According to the mean of r2SCAN and BEEF-vdW, oxygen adsorbed on +2%-strained Ag(111) with a subsurface Au layer has an O adsorption energy at 1/4 ML coverage of -0.55 eV, a perpendicular O vibrational frequency at 1/4 ML of 348 cm⁻¹ and an energy to exchange the top two layers with adsorbed oxygen of 0.11 eV/atom.
At the CCSD(T) at the basis limit level, the 2HF + F(H3SiO)2Si-OSiH3 reaction shows a reaction barrier of 0.259 eV.